DFT results

| Formula | Symmetry | Functional | Remark | Calculated energy band gap [eV] |
|---|---|---|---|---|
| Ti3VTe8 | R-3m | HSE06 | - | 0.00 |
| K3Pa2PuSe6 | C2/m | HSE06 | HSE06 closes the semilocal gap, though in our runs on magnetic salts it nearly always widened so narrow a gap, so its electrons may have settled in another state | 0.00 |